| Compound | Space group | System | Functional | Electron affinity χ [eV] |
|---|---|---|---|---|
| TlGaI4 | P21/c | (001) surface, ending in I over I, from the bulk band edges | r²SCAN+rVV10 | 3.86 |